## Mg₄In₂N (I4₁/amd), temperature: 300
PET-OMAD, anharmonic (SCPH), on a structure that the potential relaxed and DFT didn't results
static ω_min in the supercell (SCPH, ML potential, T = 300 K): 37 cm^-1
static frequency of the softest cell-doubling mode at 300 K (SCPH, machine-learned potential): 37 cm^-1
anharmonicity measure σ including zero-point motion at 300 K from SCPH with a machine-learned potential: 0.26
SCPH phonon free energy at 300 K using a machine learning interatomic potential: -9.4 meV per atom
minimum T with no imaginary phonon modes (SCPH + MLIP): 0.0 K
MLIP-based SCPH anharmonicity σ at T = 300 K excluding zero-point fluctuations: 0.25

## Li2AgAl2 (R-3m), temperature: 300
PET-OMAD, anharmonic (SCPH), on a structure that the potential relaxed and DFT didn't results
static ω_min in the supercell (SCPH, ML potential, T = 300 K): 49 cm^-1
static frequency of the softest cell-doubling mode at 300 K (SCPH, machine-learned potential): 65 cm^-1
anharmonicity measure σ including zero-point motion at 300 K from SCPH with a machine-learned potential: 0.24
SCPH phonon free energy at 300 K using a machine learning interatomic potential: 7.3 meV per atom
minimum T with no imaginary phonon modes (SCPH + MLIP): 0.0 K
MLIP-based SCPH anharmonicity σ at T = 300 K excluding zero-point fluctuations: 0.23